{"compound": "Zr2PtGa2", "space_group": "P4/mbm", "system": "point defect Nb_Zr, site fraction 1/12", "method": "HSE06", "energy of substitution [eV]": 1.09}
{"compound": "MgY2Rh3", "space_group": "P-3m1", "system": "point defect Ir_Rh (next to 4 Mg and 4 Y), site fraction 1/18", "method": "r2SCAN+SOC", "remark": "doubtful: it includes the strain energy of another functional's geometry", "energy of substitution [eV]": 0.31}
{"compound": "hafnium germanate", "space_group": "I4_1/a", "system": "point defect Mn_Ge, site fraction 1/4", "method": "WC", "remark": "doubtful: it includes the strain energy of another functional's geometry", "energy of substitution [eV]": 0.47}
{"compound": "RuNiCu2Al4", "space_group": "Amm2", "system": "Cd substituting for Al (site 1 of 2), 1 in 16", "method": "BEEF-vdW", "remark": "doubtful: it includes the strain energy of another functional's geometry", "energy of substitution [eV]": 1.52}
{"compound": "Ni2GaSi", "space_group": "P4/mmm", "system": "Zn substituting for Ni, 1 in 16", "method": "MACE-MPA-0 (machine-learned potential)", "remark": "doubtful: it relaxed to a cell whose proportions differ from the given one's by over 8%", "energy of substitution [eV]": 1.78}
{"compound": "trirutile Ta2VO6", "system": "point defect S_O (site 2 of 2), site fraction 1/24", "method": "HSE06", "remark": "not the ground state", "energy of substitution [eV]": 4.65}
{"compound": "ScPdNiGa", "space_group": "F-43m", "system": "point defect Ta_Sc, site fraction 1/8", "method": "PET-OMAD-S (machine-learned potential)", "energy of substitution [eV]": 1.26}
{"compound": "NbPdSi", "space_group": "Pnma", "system": "Pt substituting for Pd, 1 in 8", "method": "rev-vdW-DF2", "remark": "doubtful: it includes the strain energy of another functional's geometry", "energy of substitution [eV]": -0.42}
{"compound": "KAuSe", "space_group": "Cmcm", "system": "Zn substituting for Au, 1 in 8", "method": "HSE06", "remark": "doubtful: it includes the strain energy of another functional's geometry", "energy of substitution [eV]": 1.58}
{"compound": "SrPdGe3", "space_group": "I4mm", "system": "point defect Cu_Pd, site fraction 1/5", "method": "HSE06", "energy of substitution [eV]": 1.35}
{"compound": "La2Ni4GeSb3", "space_group": "P-4m2", "system": "point defect As_Sb (4-fold site), site fraction 1/12", "method": "PBEsol", "energy of substitution [eV]": -0.54}
{"compound": "Ga7N2P2As3", "space_group": "P1", "system": "point defect C_N (site 2 of 2), site fraction 1/4", "method": "AM05", "remark": "doubtful: it includes the strain energy of another functional's geometry", "energy of substitution [eV]": 2.01}
{"compound": "Co2Al5", "space_group": "P6_3/mmc", "system": "point defect Ru_Al (next to 6 Al and 6 Co), site fraction 1/20", "method": "BLYP", "remark": "doubtful: it includes the strain energy of another functional's geometry", "energy of substitution [eV]": 0.78}
{"compound": "AgAl5", "space_group": "P3m1", "system": "Ge substituting for Al (site 6 of 10), 1 in 40", "method": "PBEsol", "energy of substitution [eV]": 0.30}
{"compound": "Pt2In3", "space_group": "P-3m1", "system": "point defect Sn_In (11-fold site), site fraction 1/18", "method": "PBEsol", "energy of substitution [eV]": 0.19}
{"compound": "Si3C", "space_group": "P-6m2", "system": "P substituting for C, 1 in 8", "method": "SevenNet-l3i5 (machine-learned potential)", "energy of substitution [eV]": -1.54}